Calculated properties

α-cristobalite SiO2(101) with 4.9 single silanols per nm², etch step (*NH)(*O)2SiF + HF(g) + NH3(g) → (*O)2SiF2···*NH2 + NH3(g) (HF adding across the Si-N back bond, with NH3 as the proton's relay; NH in place of one of the site's O neighbours), 1.63 nm² cell by transition-state theory on ωB97M-V//r²SCAN+rVV10 with a CCSD(T) cluster correction (remark: r2SCAN+rVV10 missed its lab check on barriers; a higher saddle may lie on the way; the products lie above the transition state; the saddle covers only a later part of the step) → log10 of the rate constant (s⁻¹) from the adsorbed state at 25 °C 3.8, log10 of the rate constant (s⁻¹) from the adsorbed state at 250 °C 7.6, log10 of the rate constant (s⁻¹) from the adsorbed state at 600 °C 9.6
Si(111) with hydrogen termination, reaction Cl(g) + H* → HCl(g) (abstraction by a radical) at a surface Si atom, 1.15 nm² surface cell by transition-state theory on HSE06-D3(BJ)//r²SCAN+rVV10 with a CCSD(T) cluster correction (remark: r2SCAN+rVV10 missed its lab check on barriers; a lower path may exist; a state is metallic, and so sensitive to the k-mesh; its electronic state is in doubt; other bonds change too; the surface has already gained unpaired spins) → log10 of the rate constant (s⁻¹) for reaction from the adsorbed state at 400 °C 6.8, log10 of the rate constant (s⁻¹) for reaction from the adsorbed state at 600 °C 8.4, log10 of the rate constant (s⁻¹) for reaction from the adsorbed state at 800 °C 9.4, log10 of the rate constant (s⁻¹) for reaction from the adsorbed state at 1000 °C 10.1
F-terminated wurtzite ZnO(10-10) with 11.9 F/nm², ligand transfer F* + TiBr4 → Br* + TiFBr3, which hands Br to a top Zn atom (originally bonded to 4 F and 1 O), surface unit cell of 1.34 nm² by transition-state theory on rev-vdW-DF2//r²SCAN+rVV10 (remark: r2SCAN+rVV10 missed its lab check on barriers; a higher saddle may lie on the way; a ligand has nearly transferred in the adsorbed state; a lower path may exist; the barrier may be largely the molecule's release from another site; the surface is metastable, as it has a lower form) → log10 of the rate constant (s⁻¹) from the adsorbed state at 150 °C 8.6, log10 of the rate constant (s⁻¹) from the adsorbed state at 250 °C 9.6, log10 of the rate constant (s⁻¹) from the adsorbed state at 350 °C 10.3
hydroxylated β-Ga$_2$O$_3$(010) surface (5.8 terminal OH nm⁻², 5.8 bridging OH nm⁻²), reaction O-In(acac)2* + H2O → O-In(OH)(acac)* + Hacac (co-reactant's ligand exchange; following O-H* + In(acac)3 → O-In(acac)2* + Hacac; the grafted In is bonded to one O and two OH of the surface), surface cell area 1.37 nm² by transition-state theory on rev-vdW-DF2//r²SCAN+rVV10 (remark: r2SCAN+rVV10 missed its lab check on barriers; a higher saddle may lie on the way; a lower path may exist; the barrier may be largely the molecule's release from another site; the reference surface relaxed to a lower form) → log10 of the rate constant in s⁻¹ from the adsorbed state at 400 °C 2.0
clean bixbyite Y$_2$O$_3$(111), ligand transfer O* + COF2 → O-COF* + F*, which hands F to a top Y atom (originally bonded to 5 O), surface unit cell of 1.94 nm² by transition-state theory on rev-vdW-DF2//r²SCAN+rVV10 (remark: not checked against measurements; a higher saddle may lie on the way; the saddle covers only a later part of the step) → log10 of the rate constant (s⁻¹) from the adsorbed state at 150 °C 5.2, log10 of the rate constant (s⁻¹) from the adsorbed state at 250 °C 6.8, log10 of the rate constant (s⁻¹) from the adsorbed state at 350 °C 7.9
(10-10) face of beta-Si$_3$N$_4$ carrying 4.5 NH$_2$ and 4.5 NH groups per square nanometer, etch step (*N)3Si(NH2) + HF(g) + NH3(g) → (*N)3SiF + NH3(g) + NH3(g) (HF replacing NH2, with NH3 as the proton's relay), 1.32 nm² supercell by transition-state theory on rev-vdW-DF2//r²SCAN+rVV10 (remark: r2SCAN+rVV10 missed its lab check on barriers) → log10 of the rate constant in s⁻¹ for reaction from the adsorbed state at 25 °C 0.0, log10 of the rate constant in s⁻¹ for reaction from the adsorbed state at 250 °C 6.1, log10 of the rate constant in s⁻¹ for reaction from the adsorbed state at 600 °C 9.4
clean (001) facet of m-WO$_3$, etch step *OH + *OH → *O + H2O(g) (H2O forming from OH and a neighbouring OH; once the site has reacted with 2 HF), surface unit cell of 1.08 nm² by transition-state theory on ωB97M-V//r²SCAN+rVV10 (remark: not checked against measurements; the initial surface may have a lower form; the products lie above the transition state) → decimal logarithm of the rate constant for surmounting the barrier (s⁻¹) at T = 25 °C -2.9, decimal logarithm of the rate constant for surmounting the barrier (s⁻¹) at T = 250 °C 4.0, decimal logarithm of the rate constant for surmounting the barrier (s⁻¹) at T = 600 °C 7.6
otherwise Cl-covered Ge(001)-2×1, reaction Br* + H* → HBr(g) (recombinative desorption) at the two atoms of one dimer (Ge-Br and Ge-H), 2.56 nm² cell by transition-state theory on rev-vdW-DF2//r²SCAN+rVV10 (remark: r2SCAN+rVV10 missed its lab check on barriers; the products lie above the transition state) → decadic logarithm of the kinetic constant for passing over the barrier, k in s⁻¹, at 300 °C 2.3, decadic logarithm of the kinetic constant for passing over the barrier, k in s⁻¹, at 400 °C 3.9, decadic logarithm of the kinetic constant for passing over the barrier, k in s⁻¹, at 500 °C 5.1
Pt(111) surface, no adsorbates or surface termination groups, reaction F* + SiF3* → SiF4 (ligand's removal by a reducing agent's fragment; following SiF4 → SiF3* + F*; the grafted Si is bonded to one Pt of the surface), surface cell area 1.07 nm² by transition-state theory on r²SCAN+rVV10 (remark: not checked against measurements; its electronic state is in doubt) → decadic logarithm of the kinetic constant for passing over the barrier, k in s⁻¹, at 100 °C 10.4, decadic logarithm of the kinetic constant for passing over the barrier, k in s⁻¹, at 200 °C 10.8, decadic logarithm of the kinetic constant for passing over the barrier, k in s⁻¹, at 300 °C 11.0, decadic logarithm of the kinetic constant for passing over the barrier, k in s⁻¹, at 400 °C 11.2
(110) surface of ZnF$_2$, ligand transfer F* + SnCl4 → Cl* + SnFCl3, which hands Cl to a top Zn atom (originally bonded to 5 F), surface unit cell of 1.65 nm² by transition-state theory on rev-vdW-DF2//r²SCAN+rVV10 (remark: r2SCAN+rVV10 missed its lab check on barriers; a higher saddle may lie on the way; the products lie above the transition state) → log10 of the rate constant (s⁻¹) from the adsorbed state at 150 °C 10.3, log10 of the rate constant (s⁻¹) from the adsorbed state at 250 °C 10.6, log10 of the rate constant (s⁻¹) from the adsorbed state at 350 °C 10.8
clean AlN (10-10) facet, reaction GaCl3(g) → GaCl2* + Cl* (dissociative adsorption; GaCl2 goes to the N atom and Cl to the Al atom) at two top atoms that face each other across a trough (bare Al and bare N), surface cell area 1.23 nm² by transition-state theory on HSE06-D3(BJ)//r²SCAN+rVV10 (remark: r2SCAN+rVV10 missed its lab check on barriers; other bonds change too) → log10 of the rate constant in s⁻¹ from the adsorbed state at 1100 °C 11.9, log10 of the rate constant in s⁻¹ from the adsorbed state at 1350 °C 12.0, log10 of the rate constant in s⁻¹ from the adsorbed state at 1600 °C 12.1
otherwise clean Si(001) surface in its 2×1 reconstruction under −3.0% in-plane strain, reaction SiH3* → SiH2* + H* (decomposition of an adsorbed fragment; the group's H moves to a surface Si atom that is three or more bonds from its site, and its Si atom bonds to a surface Si atom that is two bonds from its site) at the two atoms of one dimer (Si-SiH3 and Si-H), surface cell area 2.22 nm² by transition-state theory on RPBE//r²SCAN+rVV10 (remark: r2SCAN+rVV10 missed its lab check on barriers; a state with two lone dangling bonds may have a lower, spin-polarized form) → decadic logarithm of the kinetic constant for passing over the barrier, k in s⁻¹, at 400 °C 3.0, decadic logarithm of the kinetic constant for passing over the barrier, k in s⁻¹, at 600 °C 5.0, decadic logarithm of the kinetic constant for passing over the barrier, k in s⁻¹, at 800 °C 6.3, decadic logarithm of the kinetic constant for passing over the barrier, k in s⁻¹, at 1000 °C 7.1